HfScIr$_{2}$ [P4/mmm, #123] / MACE-MPA-0 (machine-learned potential) / energy relative to the Fm$\bar{3}$m ordering -2.430 meV atom⁻¹
HfFe2Al [P4/mmm], P4/mmm order with 33% unlike pairs / TM (remark: doubtful: it includes the strain energy of another functional's geometry) / energy relative to the Fm$\bar{3}$m ordering 71.46 meV atom⁻¹
Sr$_{2}$HgGe [P4/mmm, #123], P4/mmm order with 67% unlike pairs / DFT (LDA) (remark: doubtful) / energy relative to the Fm$\bar{3}$m ordering 39.94 meV atom⁻¹
Ba$_{2}$TlSbO$_{6}$ [P4/mmm, #123], P4/mmm order with 33% unlike pairs / DFT-r2SCAN / energy relative to the Fm$\bar{3}$m ordering 69.00 meV atom⁻¹
GdAg$_{2}$In [P4/mmm, #123], P4/mmm order with 33% unlike pairs / PET-OMat-S (machine-learned potential) / energy relative to the Fm$\bar{3}$m ordering 154.7 meV atom⁻¹
TiCu2Al [P4/mmm], P4/mmm order with 33% unlike pairs / BEEF-vdW (remark: doubtful: it includes the strain energy of another functional's geometry) / energy relative to the Fm$\bar{3}$m ordering 114.4 meV atom⁻¹
Ba2ScBiO6 [P4/mmm], P4/mmm order with 67% unlike pairs / DFT-HSE06 (remark: doubtful: it includes the strain energy of another functional's geometry) / energy relative to the Fm$\bar{3}$m ordering 34.04 meV atom⁻¹
Cs$_{2}$LuInI$_{6}$ [P4/mmm, #123], P4/mmm order with 33% unlike pairs / DFT-HSE06 (remark: doubtful: it includes the strain energy of another functional's geometry) / energy relative to the Fm$\bar{3}$m ordering 90.99 meV atom⁻¹
ZrCo$_{2}$Al [P4/mmm, #123], P4/mmm order with 33% unlike pairs / RPA@PBEsol (remark: doubtful: it includes the strain energy of another functional's geometry) / energy relative to the Fm$\bar{3}$m ordering 151.5 meV atom⁻¹
Ir$_{2}$ZnAl [P4$_{2}$/mmc, #131] / rVV10 (remark: doubtful: it includes the strain energy of another functional's geometry) / energy relative to the Fm$\bar{3}$m ordering 2.470 meV atom⁻¹
Cs2CdZnF6 [P4/mmm], P4/mmm order with 33% unlike pairs / DFT (LDA) (remark: doubtful: it includes the strain energy of another functional's geometry) / energy relative to the Fm$\bar{3}$m ordering 16.34 meV atom⁻¹
Fe$_{6}$PtNi [P4/mmm, #123], P4/mmm order with 33% unlike pairs / EAM (force field) (remark: doubtful: it relaxed to a cell whose proportions differ from the given one's by over 8%) / energy relative to the Fm$\bar{3}$m ordering -75.76 meV atom⁻¹
Ba2TiRuO6 [P4/mmm], P4/mmm order with 67% unlike pairs / GAM (remark: doubtful: it includes the strain energy of another functional's geometry) / energy relative to the Fm$\bar{3}$m ordering 20.19 meV atom⁻¹
Ba$_{2}$TiSnO$_{6}$ [P4/mmm, #123], P4/mmm order with 33% unlike pairs / DFT-r2SCAN / energy relative to the Fm$\bar{3}$m ordering 10.59 meV atom⁻¹
RbK2P [P4/mmm, #123], P4/mmm order with 33% unlike pairs / DFT-HSE06 (remark: doubtful: it includes the strain energy of another functional's geometry) / energy relative to the Fm$\bar{3}$m ordering 306.2 meV atom⁻¹
Sr$_{2}$ZrPdO$_{6}$ [P4/mmm, #123], P4/mmm order with 33% unlike pairs / PET-OMat-S (machine-learned potential) / energy relative to the Fm$\bar{3}$m ordering 61.26 meV atom⁻¹